rev-vdW-DF2//r²SCAN+rVV10 run on dried amorphous SiO2, with strained, exposed Si and 1.4 free OH per nm², reaction O-H* + SiMe3(NMe2) → O-SiMe3* + HNMe2 (first ligand exchange), cell cross-section 1.45 nm² parallel to the surface (remark: r2SCAN+rVV10 missed its lab check on barriers; a more strongly bound state lies off this path; one patch of a glass that a learned potential made) finished: barrier height referenced to the adsorbed state = 0.53 eV, overall energy barrier including desorption (largest rise from any state to a later one) = 0.53 eV
RPBE//r²SCAN+rVV10 run on otherwise clean Si(001)-2×1, with one C atom just under the site, reaction H* + H* → H2(g) (recombinative desorption) at neighbouring atoms of two dimers in one row (Si-H and Si-H), 2.36 nm² cell (remark: r2SCAN+rVV10 missed its lab check on barriers; a bare dimer is flat rather than buckled in some state; a state with two lone dangling bonds may have a lower, spin-polarized form) finished: E_a = 2.52 eV, E_a,rev (from adsorbed products) = 0.53 eV
rev-vdW-DF2//r²SCAN+rVV10 run on clean Ge(001)-(2×1) surface with Si as the topmost atomic layer, reaction SiH3CH3(g) → SiH2CH3* + H* (dissociative adsorption) at the two atoms of one dimer (bare Si and bare Si), cell cross-section 2.56 nm² parallel to the surface (remark: r2SCAN+rVV10 missed its lab check on barriers) finished: barrier height referenced to the adsorbed state = 0.36 eV, apparent barrier referenced to separated reactants = -0.15 eV, activation energy of the reverse reaction = 1.88 eV, overall kinetic barrier (largest cumulative energy climb between any state and a later one) = 0.36 eV
r²SCAN+rVV10 run on Mo(110) with a (2×1) array of threefold-coordinated O adatoms at a coverage of 0.5 ML, reaction aniline → NHPh* + H* (by N-H scission, with the H going to the surface's O), cell footprint 1.12 nm² (remark: this method missed its lab check on barriers) finished: surface reaction barrier starting from the adsorbed state = 0.87 eV, transition-state energy referenced to the reactants at infinite separation = -0.51 eV
HSE06-D3(BJ)//r²SCAN+rVV10 with a CCSD(T) cluster correction run on (001)-oriented Si with an otherwise Cl-saturated 2×1 surface reconstruction, reaction NH3(g) → NH2* + H* (dissociative adsorption) at the two atoms of one dimer (bare Si and bare Si), calculated in a cell of 2.36 square nanometers (remark: r2SCAN+rVV10 missed its lab check on barriers) finished: E_act (adsorbed reactants → TS) = 1.25 eV, E(TS) − E(separated reactants) = -0.69 eV, activation barrier for the reverse reaction = 1.91 eV
HSE06-D3(BJ)//r²SCAN+rVV10 run on NH2/H-terminated AlN(10-10), with one NH2 per surface Al and one H per surface N, reaction N-H* + N-AlCl2* → (N)2AlCl* + HCl (later ligand exchange; following N-H* + AlCl3 → N-AlCl2* + HCl; the grafted Al is bonded to one N and two NH2 of the surface), cell cross-section 0.93 nm² parallel to the surface (remark: r2SCAN+rVV10 missed its lab check on barriers; may be largely strain; other bonds change too; the saddle may be that of another motion) finished: E_a = 1.96 eV, E_a,rev (from adsorbed products) = 0.38 eV, overall energy barrier including desorption (largest rise from any state to a later one) = 3.25 eV
RPBE//r²SCAN+rVV10 run on bare W(110), reaction SiH3* → SiH2* + H* (further dissociation; following SiH4 → SiH3* + H*; the grafted Si is bonded to three W of the surface), 1.13 nm² cell (remark: not checked against measurements) finished: E_a = 0.04 eV, activation energy of the reverse reaction = 0.40 eV
HSE06-D3(BJ)//r²SCAN+rVV10 run on β-Si3N4(0001) surface with 6.0 F atoms and 6.0 NH groups per nm², etch step (*N)2(*NH)SiF + HF(g) + H2O(g) → (*N)2SiF2···*NH2 + H2O(g) (HF adding across the Si-N back bond (to *NH), with H2O as the proton's relay), computational cell spanning 1.50 nm² in the surface plane (remark: r2SCAN+rVV10 missed its lab check on barriers) finished: E_act (adsorbed reactants → TS) = 1.47 eV, ΔE‡ measured from the separated reactants = 0.56 eV, E_a,rev (from adsorbed products) = 0.50 eV
optB88-vdW//r²SCAN+rVV10 run on amorphous TiO2 with 4.1 OH per nm², reaction HfCl4 → HfCl3* + Cl*, 1.46 nm² cell (remark: r2SCAN+rVV10 missed its lab check on barriers; one patch of a glass that a learned potential made) finished: surface reaction barrier starting from the adsorbed state = 0.63 eV, transition-state energy referenced to the reactants at infinite separation = -1.33 eV
rev-vdW-DF2//r²SCAN+rVV10 run on fluorinated monoclinic ZrO2(-111), with 18.0 F per nm², ligand transfer F* + SiHCl(CH3)2 → Cl* + SiHF(CH3)2, which hands Cl to a top Zr atom (originally bonded to 5 F and 3 O), 1.33 nm² cell (remark: r2SCAN+rVV10 missed its lab check on barriers; a lower path may exist; the starting site has a lower form; the surface is metastable, as it has a lower form) finished: E(TS) − E(adsorbed state) = 1.50 eV, energy of the TS referenced to the separated reactants = 0.98 eV, reverse activation barrier relative to the adsorbed products = 0.43 eV
optB88-vdW//r²SCAN+rVV10 run on TiN(100) (clean surface), reaction MoOCl4 → MoOCl3* + Cl* at a full inhibitor layer of pyridine (bound by pyridine → C5H4N* + ½ H2; 4.5 per nm²), cell footprint 1.78 nm² (remark: not checked against measurements; its electronic state is in doubt; the adsorbed precursor is ionized, so this holds only at about one per cell) finished: surface reaction barrier starting from the adsorbed state = 0.91 eV
r²SCAN+rVV10 run on otherwise clean Si(001)-2×1 with one Sn atom in the nearest like top site not bonded to the site, reaction H* + H* → H2(g) (recombinative desorption) at the two atoms of one dimer (Si-H and Si-H), cell cross-section 2.36 nm² parallel to the surface (remark: this method missed its lab check on barriers) finished: E_a = 2.45 eV, E_a,rev (from adsorbed products) = 0.49 eV
HSE06-D3(BJ)//r²SCAN+rVV10 run on H-passivated GaP(001) with a 2×2 reconstruction, reaction Zn(CH3)2(g) + H* → ZnCH3* + CH4(g) (exchange with a surface group; the molecule's C atom bonds to the surface group's H atom, and the rest of the molecule stays on the surface) at a surface P atom, dimers with one H each, 1.18 nm² simulation cell (remark: not checked against measurements) finished: barrier height referenced to the adsorbed state = 0.98 eV, apparent barrier referenced to separated reactants = 0.35 eV, E_a,rev (from adsorbed products) = 1.80 eV, overall energy barrier including desorption (largest rise from any state to a later one) = 0.98 eV
r²SCAN+rVV10 run on hydrogenated amorphous SiCN with 39 atomic percent hydrogen (simulated as Si36N22C28H54), reaction Si-C + HBr → Si-Br + H-C of one molecule with one Si-C bond, via the lowest-energy TS located among the bonds studied (remark: barely checked against measurements; the glass is a bond-switching model; probably about 0.2 eV too low, to judge by coupled cluster on molecules; the molecule may have easier ways to react) finished: barrier height from the molecule's lowest-energy configuration adjacent to the bond = 0.32 eV
PBE0-D3(BJ) on r²SCAN+rVV10 geometries run on amorphous Al2O3 network, reaction Al-O + CH3OH → Al-OCH3 + H-O of one molecule with one Al-O bond, for cleavage of one 2.08 Å bond selected for a low transition-state energy, where the attacked Al has 5 O neighbors and the departing O has 3 Al neighbors, with angles of 88° and 125° to the bond at that O (remark: barely checked against measurements; a learned potential made the glass; other bonds change too; probably about 0.2 eV too low, to judge by coupled cluster on molecules; the search is unsure in glasses with a metal; next to no barrier is left with zero-point energy; the attacked bond doesn't fully break; a higher saddle may lie on the way) finished: barrier height from the molecule's lowest-energy configuration adjacent to the bond = 0.06 eV
r²SCAN+rVV10 run on clean ZrN(100) slab, etch step HCl(g) → Cl (on 1 Zr) + H (on 1 N) (HCl splitting its H-Cl bond, starting over Zr and N), simulation cell with a 1.36 nm² cross-section parallel to the surface (remark: not checked against measurements; no saddle was found) finished: barrier height measured from the initial state of the reaction path = 0.00 eV